tetragonal Fe2B: theory against experiment

### Band gap
| source | value | notes |
|---|---|---|
| PBEsol+SOC | 0.00 eV | calculated |
| DFT (PBEsol) | 0.00 eV | calculated |
| DFT (PBE) | 0.00 eV | calculated |
| SOGGA | 0.00 eV | calculated |
| WC | 0.00 eV | calculated |
| revTPSS | 0.00 eV | calculated |
| optB86b-vdW | 0.00 eV | calculated |
| DFT (LDA) | 0.00 eV | calculated |
| MS-PBEl | 0.00 eV | calculated |
| HSE03 | 0.00 eV | calculated |
| DFT (r2SCAN) | 0.00 eV | calculated |
| r²SCAN+SOC | 0.00 eV | calculated |
| hybrid DFT (HSE06) | 0.00 eV | calculated |
| PBEsol+DMFT | 0.00 eV | calculated |
| lab | 0 eV | a metal, no gap |